* BaGa2Ge2 in I4/mmm, (100) surface, 8.9 Å film: r²SCAN average distance from each atom to its closest neighbor 2.714 angstrom, slab thickness d between the centres of the outermost atoms 6.833 angstrom, minimum nearest-neighbour distance 2.490 angstrom
* Zr3Ti2Zn(110) surface in P4/mmm, No. 123, 8.6 Å thick: r²SCAN average distance from each atom to its closest neighbor 2.852 angstrom, slab thickness d between the centres of the outermost atoms 6.619 angstrom, minimum nearest-neighbour distance 2.827 angstrom
* BeCu in Pm-3m, (110) surface, 9.4 Å film: r²SCAN average distance from each atom to its closest neighbor 2.292 angstrom, slab thickness d between the centres of the outermost atoms 7.517 angstrom, minimum nearest-neighbour distance 2.279 angstrom
* CrCo3(100) surface in I4/mmm, No. 139, 3.5 Å thick: GGA-PBEsol average distance from each atom to its closest neighbor 2.365 angstrom, slab thickness d between the centres of the outermost atoms 2.567 angstrom, minimum nearest-neighbour distance 2.306 angstrom
* Ta2Mo5(0001) surface in R-3m, No. 166, 19.3 Å thick: r²SCAN average distance from each atom to its closest neighbor 2.667 angstrom, slab thickness d between the centres of the outermost atoms 17.94 angstrom, minimum nearest-neighbour distance 2.491 angstrom
* ThCuAsO(100) surface in P4/nmm, No. 129, 3.9 Å thick: r²SCAN average distance from each atom to its closest neighbor 2.355 angstrom, slab thickness d between the centres of the outermost atoms 2.848 angstrom, minimum nearest-neighbour distance 2.286 angstrom
* Pd8CuIn2(100) surface in C2/m, No. 12, 20.0 Å thick: r²SCAN average distance from each atom to its closest neighbor 2.669 angstrom, slab thickness d between the centres of the outermost atoms 18.96 angstrom, minimum nearest-neighbour distance 2.611 angstrom
* thortveitite-type manganese(II) pyroarsenate(110) surface, 10.4 Å thick: HSE (remark: not the ground state) average distance from each atom to its closest neighbor 1.757 angstrom, slab thickness d between the centres of the outermost atoms 9.605 angstrom, minimum nearest-neighbour distance 1.661 angstrom
* Co3Ni in Pmmn, (100) surface, 7.9 Å film: GGA-PBEsol average distance from each atom to its closest neighbor 2.389 angstrom, slab thickness d between the centres of the outermost atoms 5.952 angstrom, minimum nearest-neighbour distance 2.379 angstrom
* Cs5CuBi2(10-10) surface in R-3m, No. 166, 9.3 Å thick: r²SCAN average distance from each atom to its closest neighbor 3.273 angstrom, slab thickness d between the centres of the outermost atoms 10.23 angstrom, minimum nearest-neighbour distance 2.488 angstrom
* Mg2Zn3S4Se(010) surface in Cm, No. 8, 3.9 Å thick: HSE average distance from each atom to its closest neighbor 2.294 angstrom, slab thickness d between the centres of the outermost atoms 3.137 angstrom, minimum nearest-neighbour distance 2.251 angstrom
* Ru3Ir2Co in P-3m1, (10-10) surface, 6.9 Å film: r²SCAN average distance from each atom to its closest neighbor 2.558 angstrom, slab thickness d between the centres of the outermost atoms 6.039 angstrom, minimum nearest-neighbour distance 2.441 angstrom
* Zr2Ti2VN5(110) surface in I4mm, No. 107, 4.4 Å thick: r²SCAN average distance from each atom to its closest neighbor 2.069 angstrom, slab thickness d between the centres of the outermost atoms 2.376 angstrom, minimum nearest-neighbour distance 1.998 angstrom
* CoPt2(001) surface in I4_1/amd, No. 141, 17.2 Å thick: r²SCAN average distance from each atom to its closest neighbor 2.673 angstrom, slab thickness d between the centres of the outermost atoms 15.43 angstrom, minimum nearest-neighbour distance 2.634 angstrom
* In2TiF6 in C2/m, (010) surface, 15.0 Å film: GGA-PBEsol average distance from each atom to its closest neighbor 1.998 angstrom, slab thickness d between the centres of the outermost atoms 13.74 angstrom, minimum nearest-neighbour distance 1.802 angstrom
* Y6MoSb2(10-10) surface in P-62m, No. 189, 21.0 Å thick: r²SCAN average distance from each atom to its closest neighbor 3.079 angstrom, slab thickness d between the centres of the outermost atoms 19.28 angstrom, minimum nearest-neighbour distance 2.909 angstrom